Calculated properties

MoH6 → MoH5 + H (gas phase) by r2SCAN-D4//ωB97X-D3(BJ) (remark: not checked against measurements) => BDE at 0 K 2.54 eV
native oxide of molybdenum, modeled as amorphous MoO3 with 4.1 OH per nm², bis(dimethylamino)dimethylsilane adsorbed, 1.46 nm² cell, gas at 10 Pa by transition-state theory on optB88-vdW//r2SCAN+rVV10 (remark: not checked against measurements; an electron probably moves on adsorption; one patch of a glass that a learned potential made; the adsorbed molecule is an ion) => log10 of the fractional coverage of physisorbed or chemisorbed intact molecules in equilibrium with the gas at 250 °C, not counting reactions -1.9
Zn and Zr co-doped wurtzite AlN (16.7% and 16.7% of cation sites, respectively), (0001) film at +3% biaxial strain, one quasi-random Al32Zn8Zr8N48 cell by r2SCAN+rVV10 (remark: this method missed its lab check) => thickness coupling coefficient kt² 23.1 %
gas-phase dissociative electron attachment e⁻ + TiPhCl3 → TiPhCl2⁻ + Cl by ωB97M-V//ωB97X-D3(BJ) (remark: not checked against measurements) => thermochemical onset at 0 K 2.10 eV
InGaZnO4 (amorphous, quench rate = 270 K/ps), O atom (bonded to 2 In and 1 Ga; 2.50 Å from the defect) at an O vacancy holding two H (charge +2; as one H on metal and a hydroxyl; the missing O was bonded to 2 In and 2 Ga; nearest metals Ga at 1.8 Å, In at 2.0 Å, Ga at 2.4 Å, In at 2.6 Å and In at 3.7 Å) by r2SCAN (remark: not checked against measurements; a learned potential made the glass; without the cell's charged background, about 0.2 eV higher per unit of positive charge; with the core hole its sign may differ) => initial-state O 1s core-level shift (CLS) from the mean O binding energy in the defect-free film -0.18 eV, initial-state ΔBE(O 1s) vs. the same atom without the defect 0.18 eV
calcium-doped ZrO2, monoclinic P21/c polymorph, 6.25% cation-site substitution, 3.12% of O sites vacant as compensation, clamped to the polar phase's (111) plane at +2% biaxial strain, in its own lowest orientation, one quasi-random Zr30Ca2O62 cell by r2SCAN+rVV10 (remark: not checked against measurements) => calculated electronic band gap (counting any defect levels) 3.8 eV
β-Si3N4, C_Si–Vac_N, in its lowest form at each charge by HSE06 (remark: the supercell may bias an open shell's anisotropy; not checked against measurements) => hydrostatic strain-induced shift in formation energy for charge state q = 0 at ΔV/V = -1.5% -255 meV, hydrostatic strain-induced shift in formation energy for charge state q = 0 at ΔV/V = +1.5% 232 meV, strain-induced shift in formation energy under -2% in-plane biaxial strain on (001), charge state q = 0 -444 meV, strain-induced shift in formation energy under +2% in-plane biaxial strain on (001), charge state q = 0 241 meV, formation enthalpy change of the defect in charge state 0 with uniaxial loading along [100] to -1% strain, preferred orientation -214 meV, formation enthalpy change of the defect in charge state 0 with uniaxial loading along [100] to +1% strain, preferred orientation -60 meV
amorphous Al2O3 with 7.2×10¹⁴ OH/cm², reaction [C5H7O2]* + Mo(CO)6 → [C5H7O2]Mo(CO)5* + CO at a full inhibitor layer of acetylacetone (enol) (bound by Hacac + OH* → C5H7O2* + H2O; 3.6 per nm²), less one molecule per cell,, 1.11 nm² cell, gas at 10 Pa by transition-state theory on ωB97M-V//r2SCAN+rVV10 (remark: not checked against measurements; one patch of a glass that a learned potential made; the slab has a lower form; with estimated vibrations) => Arrhenius Ea of the reaction from the adsorbed state at 250 °C 1.27 eV, log10 of the rate constant from the adsorbed state in s⁻¹ at 250 °C 1.0, log10(k_rev/s⁻¹) at 250 °C 7.9, lg of the reactive collision probability at the surface at 250 °C -11.3